First-principles data

## Al3 Ir2 Rh1 Zr3 in P31m, neutral aluminum antisite on the iridium site, 27 atoms per supercell
DFT-PBEsol results
D(E) averaged from about 0.4 eV below to about 0.4 eV above E_F: 0.531 states/eV per atom